## monoclinic C5Nb6 in #12, Hf at the Nb position (site 1 of 2), substitution level 1/18
DFT-r2SCAN results
density of states within about 0.4 eV of the Fermi energy: 0.321 states/eV per atom

## F8Ge2Zr in #12, nanosheet, 2-layer-thick film
vdW-DF3-opt2 results
electron affinity: 2.70 eV

## Al6AsP5 in R3
DFT-r2SCAN results
threshold energy for strong absorption (10 per micrometer): 3.664 eV
reflectance (589 nm): 25.45 %
refractive index at a wavelength of 589 nm: 3.036
imaginary refractive index (589 nm): 0.000
imaginary refractive index (193 nm): 3.001

## Al2GaP2Sb in #119
WC results
conduction-band effective mass: 0.35 mₑ

## Ba4SrSn3O12 in Im-3m
MS-B86bl results
density of states within about 0.4 eV of the Fermi energy: 0.779 states/eV per atom

## AgY4Zn in #123, neutral vacant Y site (next to 4 Zn), cell size N_atoms = 24
DFT-r2SCAN results
density of states within about 0.4 eV of the Fermi energy: 1.066 states/eV per atom

## Fe2Mo5S8W in #1
DFT-HSE06 results
remark: doubtful: it includes the strain energy of another functional's geometry
formation energy per atom: -0.72 eV atom⁻¹

## V4W5 in #12
DFT-r2SCAN results
a-axis length: 9.301 angstrom
unit-cell parameter b: 4.333 angstrom
c-axis lattice parameter: 8.028 angstrom
calculated density: 14.14 g/cm^3
mean nearest-neighbour distance: 2.656 angstrom
angle β between the conventional lattice vectors a and c: 125.4 deg

## Se2Ti in #227, (001) slab, film 10.0 angstroms in thickness
DFT-r2SCAN results
electron affinity: 5.57 eV

## AuMgSb in #119, ε_biaxial = -2%, strain plane (001)
HSE12 results
density of states within about 0.4 eV of the Fermi energy: 0.091 states/eV per atom

## PtSe4Te in #2, nanosheet, 2-layer-thick film
rVV10 results
mean nearest-neighbour distance: 2.626 angstrom
separation of the outermost nuclei along the surface normal: 9.081 angstrom
mean interlayer d-spacing: 5.871 angstrom

## AsBe26Te25 in #146
r²SCAN+D3(BJ) results
a-axis length: 14.12 angstrom
c-axis lattice parameter: 20.83 angstrom

## Ag3LaSb2 in #164, neutral Sb antisite on the Ag site (6-fold site), 36 atoms per supercell, pure elements as reference
SevenNet-l3i5 (machine-learned potential) results
formation enthalpy: 0.94 eV

## Mg3CdSc6Ag2 in I4mm
DFT-PBEsol results
formation energy per atom: -0.17 eV atom⁻¹

## Pd2Ag7 in P-62m, Cd substituting for Ag (13-fold site), 1 in 21
DFT-r2SCAN results
remark: doubtful
substitutional energy: -0.48 eV

## O3RbV in #57, (010) slab, film 22.6 angstroms in thickness
DFT-HSE06 results
electron affinity: 2.90 eV

## Hf2NiCu3Ga2 in P3m1
DFT-PBEsol results
bulk modulus B: 155 GPa

## Pt2SnU2 in #127
SevenNet-0 (machine-learned potential) results
V/N: 22.3 Å³/atom

## Hf2S2Se4V in #12
DFT (LDA) results
remark: doubtful: it includes the strain energy of another functional's geometry
enthalpy of mixing ΔH_mix from the P-31m end members VHf2Se6 and VHf2S6: 1.637 meV/atom

## HgS3TeZn3 in #156
DFT-HSE06 results
calculated largest gap near E_F: 0.734 eV
calculated ε(lowest unoccupied) − ε(highest occupied): 0.734 eV

## AlCrIn2O6 in #146, Si at the Al position, substitution level 1/4
PBEsol+DMFT results
largest screened d-shell local moment in the paramagnetic phase: 2.962 μ_B
largest instantaneous d-shell moment m_inst: 3.078 μ_B

## Al4As3GaN2 in #160
DFT-r2SCAN results
a-axis length: 3.671 angstrom
c-axis lattice parameter: 45.35 angstrom
calculated density: 4.050 g/cm^3
mean nearest-neighbour distance: 2.140 angstrom
shortest nearest-neighbor distance: 1.858 angstrom

## As4Cu3PtSr2 in #115, Pb at the As position (site 2 of 3), 6.25% Pb substitution
DFT-r2SCAN results
a-axis length: 4.392 angstrom
c-axis lattice parameter: 9.989 angstrom
mean dopant-site bond length (CN = 4): 2.680 angstrom
relative variation of the volume per atom: 1.729 %

## Mn4CuO8 in C2/m, (100) surface, 3.8 Å film
PBEsol+DMFT results
largest screened d-shell local moment in the paramagnetic phase: 3.864 μ_B
largest instantaneous d-shell moment m_inst: 3.988 μ_B